DFT results

LAK on r²SCAN geometries predicts that a Zn atom (bonded to 4 O; 2.80 Å from the defect) at an O vacancy (charge +2; the missing O was bonded to 1 In, 1 Ga and 2 Zn; nearest metals In at 2.2 Å, Zn at 2.6 Å, Zn at 2.8 Å, Ga at 2.9 Å and Zn at 3.0 Å) in amorphous indium gallium zinc oxide with an atomic ratio of In:Ga:Zn = 5:1:6 (remark: such values missed their lab check; a learned potential made the glass; the structure isn't a minimum in HSE06) has a nuclear quadrupole coupling constant C_Q of ⁶⁷Zn of 30.4 MHz.
DFT (r2SCAN) gives a Zn atom (bonded to 4 O; 3.64 Å from the defect) at interstitial H (charge -1; as a hydroxyl; nearest metals Ga at 2.4 Å, Ga at 2.4 Å, Zn at 2.5 Å, In at 3.1 Å and In at 3.2 Å) in a-InGaZnO₄ (cooling rate 3 K/ps) (remark: such values missed their lab check; a learned potential made the glass; metals trap two of the electrons, and in HSE06 such forms are almost never as stable as charge +1; includes a lasting rearrangement of the glass) a nuclear quadrupole coupling constant C_Q of ⁶⁷Zn of 20.9 MHz and an EFG asymmetry parameter η of 0.45.